Computed values

TiOsRuSi (F-43m) was studied in optB86b-vdW (remark: doubtful: it includes the strain energy of another functional's geometry), where its excess enthalpy over a mechanical mixture of Fm-3m TiRu2Si and Fm-3m TiOs2Si equals -2.912 meV/atom.
Within r²SCAN, Ti2Os3RuSi2 (Pn-3m) is found to have an excess enthalpy over a mechanical mixture of Fm-3m TiRu2Si and Fm-3m TiOs2Si of 0.187 meV/atom.